{"compound": "one H atom on unsupported pristine monolayer MoS2 in the 1H phase", "method": "r2SCAN+rVV10", "remark": "the atom probably desorbs more easily than it passes", "zero-point energy correction to the permeation barrier from the adsorption site [eV]": -0.05}